DFT results

Formula  System  Theory  Remark  Bader partial charge on that oxygen [e]
O at an interstitial site in amorphous In-Ga-Zn oxide (In:Ga:Zn = 1:3:2 at. ratio)  Q = -1, O coordination: 1 × Ga at 1.88 Å, 2 × In at 2.11, 2.18 Å  r²SCAN  a learned potential made the glass  -1.07
O interstitial in amorphous In-Ga-O (In:Ga = 1:1)  charge -1, with O bonded to Ga at 2.05 Å, In at 2.29 Å  r²SCAN  a learned potential made the glass  -0.83
O interstitial in amorphous Ga-Zn-O (Ga:Zn = 5:1)  -1 charge state, O coordinated to three Ga atoms at 1.84, 1.92 and 2.11 Å  r²SCAN  a learned potential made the glass  -1.26
interstitial O in amorphous InGaZnO4 of low density (5.24 g/cm³)  charge -1, with O bonded to Zn at 1.97 Å, Zn at 2.01 Å, In at 2.22 Å  r²SCAN  a learned potential made the glass  -0.92
interstitial O in amorphous In-Ga-Zn oxide (In:Ga:Zn = 10:1:1)  charge -1, with O bonded to Ga at 1.88 Å, In at 2.09 Å, In at 2.10 Å  r²SCAN  a learned potential made the glass  -1.29
O interstitial in amorphous Ga-Zn-O (Ga:Zn = 2:1)  Q = -1, O coordination: 1 × Zn at 1.96 Å, 2 × Ga at 2.03, 2.07 Å  r²SCAN  a learned potential made the glass  -0.92
interstitial O in amorphous In-Ga-Zn oxide (In:Ga:Zn = 1:1:4)  charge -1, with O bonded to Zn at 1.96 Å, Zn at 2.08 Å, In at 2.15 Å  r²SCAN  a learned potential made the glass  -0.98
interstitial O in amorphous In2O3  charge -1, with O bonded to In at 2.19 Å, In at 2.19 Å, In at 2.22 Å, In at 2.23 Å  r²SCAN  a learned potential made the glass  -1.28
O interstitial in amorphous In-Zn-O (In:Zn = 1:1)  charge -1, with O bonded to Zn at 2.01 Å, In at 2.25 Å, In at 2.30 Å, Zn at 2.32 Å  r²SCAN  a learned potential made the glass  -1.09
interstitial O in amorphous In-Ga oxide (In:Ga = 3:1)  charge -1, with O bonded to Ga at 1.87 Å, In at 2.25 Å, In at 2.54 Å  r²SCAN  a learned potential made the glass  -0.99
interstitial O in amorphous In-Ga-Zn oxide (In:Ga:Zn = 1:1:2)  charge -1, with O bonded to Ga at 1.85 Å, Ga at 1.88 Å  r²SCAN  a learned potential made the glass  -0.98
interstitial O in amorphous In-Ga-Zn oxide (In:Ga:Zn = 2:3:1)  charge -1, with O bonded to Zn at 1.93 Å, Zn at 1.94 Å, Ga at 2.09 Å  r²SCAN  a learned potential made the glass  -0.97